Q: What does RPBE//r2SCAN+rVV10 give for the reaction Cl* → Cl(g) (desorption of a radical) at a surface Ga atom on GaP (110) surface, otherwise clean (a neighbouring P bears nothing, 1.25 nm² cell) (remark: not checked against measurements)?
A: The desorption energy is 2.07 eV.

Task: estimate the RPBE//r2SCAN+rVV10 result for the reaction Cl* → Cl(g) (desorption of a radical) at a surface Ga atom on otherwise bare GaAs(111)A-(2 × 2) surface (a neighbouring As bears nothing, 1.66 nm² cell) (remark: not checked against measurements).
Answer: desorption energy 2.78 eV

Task: estimate the RPBE//r2SCAN+rVV10 result for the reaction Cl* → Cl(g) (desorption of a radical) at a surface C atom on otherwise H-covered C(001)-2×1 (diamond) (a neighbouring C bears H, 1.01 nm² cell) (remark: not checked against measurements).
Answer: desorption energy 3.40 eV

Task: estimate the r2SCAN+rVV10 result for the reaction SiH3* → SiH3(g) (desorption of a radical) at a surface Si atom on 3C-SiC(001)-2×1 with H on all other surface sites (a neighbouring Si bears H, 1.52 nm² cell) (remark: not checked against measurements).
Answer: desorption energy 2.97 eV